DFT results

Crystal; Symmetry; System; Theory; Remark; Change in zirconium 3d binding energy from its perfect-crystal value [eV]; Zr 3d BE shift due to initial-state effects, relative to the perfect lattice [eV]; ΔEB(Zr 3d) due to final-state effects (vs. the pristine host) [eV]
monoclinic ZrO2; P21/c; Al on Zr's site next to N on O's site, charge +2, on the O site with 3 Zr at 2.05 to 2.16 Å, atom: Zr with 6 O at 2.03 to 2.25 Å and 1 N at 2.45 Å, 2.2 Å from the defect; r²SCAN ΔSCF; such values missed their lab check, which had only other elements; 0.28; 0.38; -0.10